{"formula": "CrB-type tantalum monoboride", "case": "niobium incorporated on the tantalum sublattice, 12.5% Nb", "xc": "HISS+SOC", "density of electronic states g(E) within roughly 0.4 eV on either side of the Fermi level [states/eV per atom]": 0.160}